| Compound | Symmetry | Case | Theory | Remark | Substitution energy [eV] |
|---|---|---|---|---|---|
| Ag6As2Sr | #123 | silver-site copper (Cu(Ag)) (site 1 of 3), 1 in 24 | PET-OMAD-S (machine-learned potential) | - | 0.40 |
| Ta3W2 | #139 | tungsten-site molybdenum (Mo(W)), 1 in 10 | r²SCAN+SOC | doubtful: it includes the strain energy of another functional's geometry | -0.25 |
| ε-Al8Fe5 | - | iron-site bismuth (Bi(Fe)) (13-fold site), 1 in 10 | DFT-LDA | doubtful: it includes the strain energy of another functional's geometry | 3.48 |
| Cu2Al3 | P-3m1 | Ir substituting for Al (11-fold site), 1 in 18 | optB86b-vdW | doubtful: it includes the strain energy of another functional's geometry | -1.38 |
| Cd5MgTe6 | #3 | cadmium-site zinc (Zn(Cd)) (site 3 of 3), 1 in 10 | mBEEF | doubtful: it includes the strain energy of another functional's geometry | 0.17 |
| AgNb6Pt | #200 | platinum-site copper (Cu(Pt)), 1 in 4 | GGA-PBEsol | - | 2.08 |
| Cu2ZnSiS2Te2 | C2 | Se substituting for Te, 1 in 8 | HSE06 hybrid DFT | - | -0.49 |
| CGa2Ti6 | #123 | titanium-site tungsten (W(Ti)) (12-fold site), 1 in 24 | r2SCAN meta-GGA | - | 0.49 |
| CsCu3S2 | #164 | sulfur-site arsenic (As(S)), 1 in 12 | r2SCAN meta-GGA | - | 2.29 |
| SnTi2Zn5 | #55 | zinc-site silver (Ag(Zn)) (site 3 of 3), 1 in 20 | DFT-LDA | doubtful: it includes the strain energy of another functional's geometry | 0.52 |
| NTiV2 | #129 | titanium-site hafnium (Hf(Ti)), 1 in 8 | r2SCAN meta-GGA | doubtful | 0.31 |
| Ga4Al4As7Sb | Cm | In substituting for Al (site 4 of 4), 1 in 8 | SevenNet-l3i5 (machine-learned potential) | - | 0.59 |
| Zr2PdNi3Al2 | P3m1 | Sn substituting for Al (next to 3 Ni and 3 Pd), 1 in 8 | MACE-MPA-0 (machine-learned potential) | - | 0.55 |
| STe7W4 | #8 | tellurium-site chlorine (Cl(Te)) (site 2 of 7), 1 in 14 | r2SCAN meta-GGA | doubtful: it includes the strain energy of another functional's geometry | 0.28 |
| Al3As2InP2 | #156 | phosphorus-site sulfur (S(P)) (next to 1 Al and 3 In), 1 in 18 | DFT-LDA | doubtful: it includes the strain energy of another functional's geometry | -0.03 |
| AsNb3P3Ta | #8 | phosphorus-site germanium (Ge(P)) (site 5 of 6), 1 in 12 | GGA-PBEsol | doubtful: it relaxed to a cell whose proportions differ from the given one's by over 8% | 1.81 |
| Ge3Si4Sn5 | #6 | tin-site indium (In(Sn)) (site 5 of 5), 1 in 10 | r²SCAN+rVV10+SOC | doubtful: it includes the strain energy of another functional's geometry | 0.07 |
| palmierite-type Ba3Nb2O8 | R-3m | Sn substituting for Nb, 1 in 4 | AM05 | doubtful: it includes the strain energy of another functional's geometry | 7.19 |
| FeCoNi4S8 | I-4m2 | N substituting for S (next to 1 Co and 3 Ni), 1 in 16 | PET-OMat-S (machine-learned potential) | - | 2.33 |
| Ga2PdRu | #225 | ruthenium-site gold (Au(Ru)), 1 in 8 | r2SCAN meta-GGA | - | 1.06 |
| AlMg2S8Ti3 | #166 | magnesium-site gold (Au(Mg)), 1 in 4 | MACE-MPA-0 (machine-learned potential) | - | 1.96 |
| Se7Ta2TeW2 | #6 | tantalum-site iron (Fe(Ta)) (next to 5 Se and 1 Te), 1 in 4 | BEEF-vdW | doubtful: it includes the strain energy of another functional's geometry | 1.77 |
| ScHf2Rh4Zn | R-3m | Cd substituting for Zn, 1 in 4 | PET-OMAD-S (machine-learned potential) | - | 0.46 |
| NbIr | P4/mmm | W substituting for Ir, 1 in 16 | HSE06 hybrid DFT | doubtful: it includes the strain energy of another functional's geometry | 2.01 |